Computed values

| Formula | Space group | System | Theory | Remark | Result |
|---|---|---|---|---|---|
| amorphous InGaZnO4 with a low mass density of 5.24 g cm⁻³ | - | Ga atom (neighbours O at 1.81, 1.83 and 1.83 Å; H at 1.64 Å; nearest metal Zn at 2.68 Å; 1.64 Å from the defect) at an O vacancy holding one H (charge +1; as H on metal; the missing O was bonded to 2 Ga and 1 Zn; nearest metals Ga at 1.8 Å, Ga at 1.9 Å, Zn at 2.6 Å, Zn at 3.0 Å and Zn at 3.2 Å) | LAK ΔSCF on r2SCAN geometries | not checked against measurements; a learned potential made the glass; without the cell's charged background, about 0.2 eV higher per unit of positive charge | core-level Ga 2p binding-energy shift (relative to its element's mean in the defect-free film) 0.23 eV |
| amorphous oxide with a metal composition of In:Ga:Zn = 1:3:2 | - | Ga atom (with a share of the trapped electrons; neighbours O at 1.94, 1.97 and 1.98 Å; nearest metal Zn at 2.46 Å; 1.47 Å from the defect) at an O vacancy (charge 0; the missing O was bonded to 1 In, 1 Ga and 2 Zn; nearest metals Ga at 1.5 Å, Zn at 1.5 Å, Zn at 2.3 Å, In at 2.7 Å and Ga at 3.4 Å) | HSE06 ΔSCF on r2SCAN geometries | not checked against measurements; a learned potential made the glass | core-level Ga 2p binding-energy shift (relative to its element's mean in the defect-free film) -0.15 eV |
| amorphous ternary oxide containing indium and gallium in a mole ratio of 3 to 1 | - | Ga atom (neighbours O at 1.80, 1.86 and 1.87 Å; H at 1.62 Å; nearest metal In at 3.01 Å; 1.62 Å from the defect) at an O vacancy holding one H (charge +1; as H on metal; the missing O was bonded to 1 In and 2 Ga; nearest metals Ga at 1.7 Å, In at 2.2 Å, Ga at 2.4 Å, Ga at 2.7 Å and Ga at 3.5 Å) | LAK ΔSCF on r2SCAN geometries | not checked against measurements; a learned potential made the glass; without the cell's charged background, about 0.2 eV higher per unit of positive charge | core-level Ga 2p binding-energy shift (relative to its element's mean in the defect-free film) 0.05 eV |
| am-Ga2O3 | - | Ga atom (with a share of the trapped electrons; neighbours O at 1.94, 1.96, 2.00 and 2.28 Å; nearest metal Ga at 2.54 Å; 1.53 Å from the defect) at an O vacancy (charge 0; the missing O was bonded to 3 Ga; nearest metals Ga at 1.5 Å, Ga at 1.7 Å, Ga at 2.0 Å, Ga at 2.8 Å and Ga at 3.1 Å) | LAK ΔSCF on r2SCAN geometries | not checked against measurements; a learned potential made the glass | core-level Ga 2p binding-energy shift (relative to its element's mean in the defect-free film) -0.36 eV |
| amorphous oxide with a metal composition of In:Ga:Zn = 5:1:3 | - | Ga atom (neighbours O at 1.82, 1.83, 1.83 and 1.89 Å; nearest metal In at 3.00 Å), no defects, quench #3 | LAK ΔSCF on r2SCAN geometries | not checked against measurements; a learned potential made the glass | core-level Ga 2p binding-energy shift (relative to its element's mean in the defect-free film) -0.28 eV |
| wurtzite GaN | No. 186 | interstitial Ga, charge +1, atom: Ga with 3 N at 1.90 to 2.10 Å and 6 Ga at 2.25 to 2.71 Å, part of the defect | PBEsol ΔSCF on r2SCAN geometries | such values missed their lab check, which had only other elements | core-level Ga 2p binding-energy shift (relative to the perfect crystal) 0.52 eV |
| amorphous In-Ga-Zn oxide (In:Ga:Zn = 2:1:1) | - | nearest metal to an H on metal at interstitial H (charge -1) | LAK ΔSCF on r2SCAN geometries | not checked against measurements; a learned potential made the glass; without the cell's charged background, about 0.2 eV higher per unit of positive charge; some sites include a lasting rearrangement of the glass; most sites probably have a lower form | core-level Ga 2p binding-energy shift (relative to its element's mean in the defect-free film, mean over 7 sites where that is Ga) -0.04 eV; core-level Ga 2p binding-energy shift (relative to its element's mean in the defect-free film, lowest of 7 sites where that is Ga) -0.33 eV; core-level Ga 2p binding-energy shift (relative to its element's mean in the defect-free film, highest of 7 sites where that is Ga) 0.27 eV; core-level Ga 2p binding-energy shift (relative to its element's mean in the defect-free film, mean over the 3 sites where it's bonded to 3 O and 1 H) -0.06 eV; core-level Ga 2p binding-energy shift (relative to its element's mean in the defect-free film, mean over the 4 sites where it's bonded to 4 O and 1 H) -0.03 eV; core-level In 3d binding-energy shift (relative to its element's mean in the defect-free film, mean over 10 sites where that is In) -0.19 eV |
| amorphous In-Ga-Zn oxide (In:Ga:Zn = 2:1:2) | - | Ga atom (neighbours O at 1.84, 1.85, 1.88 and 1.90 Å; nearest metal Zn at 2.89 Å; 3.3 Å from the defect) at an O vacancy (charge +2; the missing O was bonded to 2 In, 1 Ga and 1 Zn; nearest metals Zn at 1.9 Å, Ga at 2.0 Å, In at 2.4 Å, In at 2.6 Å and Ga at 3.3 Å) | r2SCAN ΔSCF | not checked against measurements; a learned potential made the glass; without the cell's charged background, about 0.2 eV higher per unit of positive charge | core-level Ga 2p binding-energy shift (relative to its element's mean in the defect-free film) 0.36 eV |
| GaN with SiO2 films on its polar faces | - | Ga atom (bonded to 1 H at 1.88 Å and 4 N at 1.97 to 2.00 Å; bonded to the added H; 4.0 Å into the GaN from the interface at the N face (000-1) of GaN) at interstitial H (charge -1; 4.6 Å into the GaN from the interface at the N face (000-1) of GaN) in a stack | PBEsol ΔSCF on HSE06 geometries | atoms' shifts narrowly missed their lab check; one small model of the interface | core-level Ga 2p binding-energy shift (relative to the same atom without the defect) -0.63 eV; initial-state part of the Ga 2p shift (relative to the same atom without the defect) -0.62 eV; final-state (screening) part of the Ga 2p shift (relative to the same atom without the defect) -0.01 eV |
| amorphous oxide with a metal composition of In:Ga:Zn = 1:3:6 | - | Ga atom (neighbours O at 1.85, 1.86 and 1.91 Å; H at 1.54 Å; nearest metal Zn at 3.01 Å; 1.54 Å from the defect) at an O vacancy holding one H (charge -1; as H on metal; the missing O was bonded to 1 In, 1 Ga and 1 Zn; nearest metals Ga at 2.1 Å, Zn at 2.3 Å, Zn at 3.1 Å, In at 3.4 Å and Zn at 3.5 Å) | HSE06 ΔSCF on r2SCAN geometries | not checked against measurements; a learned potential made the glass; it may ionize in a larger cell; metals trap two of the electrons, and in HSE06 such forms are almost never as stable as charge +1; without the cell's charged background, about 0.2 eV higher per unit of positive charge | core-level Ga 2p binding-energy shift (relative to its element's mean in the defect-free film) -0.07 eV |
| a-Al2O3-coated a-In3GaZn2O8 | - | Ga atom (bonded to 4 O at 1.81 to 1.90 Å; 0.4 Å into the amorphous In3GaZn2O8 from the interface) in a stack | HSE06 ΔSCF | atoms' shifts narrowly missed their lab check; one small model of the interface | core-level Ga 2p binding-energy shift (relative to the mean line inside the amorphous In3GaZn2O8) -0.07 eV |
| amorphous ternary oxide containing gallium and zinc in a mole ratio of 5 to 1 | - | Ga atom (neighbours O at 1.82, 1.85 and 1.87 Å; H at 1.55 Å; nearest metal Ga at 3.10 Å; 1.55 Å from the defect) at an O vacancy holding two H (charge 0; as two H on metals; the missing O was bonded to 2 Ga and 2 Zn; nearest metals Zn at 1.8 Å, Ga at 2.0 Å, Ga at 2.1 Å, Zn at 2.3 Å and Ga at 3.3 Å) | LAK ΔSCF on r2SCAN geometries | not checked against measurements; a learned potential made the glass | core-level Ga 2p binding-energy shift (relative to its element's mean in the defect-free film) -0.30 eV |
| amorphous In-Ga-Zn oxide (In:Ga:Zn = 4:2:3) | - | Ga atom (neighbours O at 1.83, 1.89, 1.91, 1.99 and 2.17 Å; nearest metal Zn at 2.86 Å), defect-free, quenched sample 2 | LAK ΔSCF on r2SCAN geometries | not checked against measurements; a learned potential made the glass | core-level Ga 2p binding-energy shift (relative to its element's mean in the defect-free film) 0.09 eV |
| amorphous oxide with a metal composition of In:Ga:Zn = 3:1:1 | - | Ga atom (with a share of the trapped electrons; neighbours O at 1.92, 1.93 and 1.99 Å; nearest metal In at 2.96 Å; 1.58 Å from the defect) at an O vacancy (charge 0; the missing O was bonded to 2 In and 1 Ga; nearest metals Ga at 1.6 Å, In at 1.9 Å, In at 2.6 Å, In at 3.5 Å and In at 3.7 Å) | r2SCAN ΔSCF | not checked against measurements; a learned potential made the glass; it may ionize in a larger cell | core-level Ga 2p binding-energy shift (relative to its element's mean in the defect-free film) -0.43 eV |
| amorphous ternary oxide containing gallium and zinc in a mole ratio of 2 to 1 | - | metal with a share of the trapped electrons at interstitial H (charge -1; with two electrons trapped on metals) | r2SCAN ΔSCF | not checked against measurements; a learned potential made the glass; without the cell's charged background, about 0.2 eV higher per unit of positive charge; most sites include a lasting rearrangement of the glass; most sites are probably less stable than at charge +1 | core-level Ga 2p binding-energy shift (relative to its element's mean in the defect-free film, mean over 7 sites where that is Ga) -0.49 eV; core-level Ga 2p binding-energy shift (relative to its element's mean in the defect-free film, lowest of 7 sites where that is Ga) -0.79 eV; core-level Ga 2p binding-energy shift (relative to its element's mean in the defect-free film, highest of 7 sites where that is Ga) -0.19 eV |
| amorphous ternary oxide containing indium and gallium in a mole ratio of 1 to 1 | - | Ga atom (neighbours O at 1.84, 1.84 and 1.89 Å; H at 1.66 Å; nearest metal Ga at 3.12 Å; 1.66 Å from the defect) at an O vacancy holding one H (charge -1; as H on metal; the missing O was bonded to 1 In and 2 Ga; nearest metals Ga at 1.9 Å, Ga at 2.1 Å, In at 2.2 Å, In at 3.5 Å and Ga at 3.7 Å) | LAK ΔSCF on r2SCAN geometries | not checked against measurements; a learned potential made the glass; metals trap two of the electrons, and in HSE06 such forms are almost never as stable as charge +1; without the cell's charged background, about 0.2 eV higher per unit of positive charge | core-level Ga 2p binding-energy shift (relative to its element's mean in the defect-free film) 0.05 eV |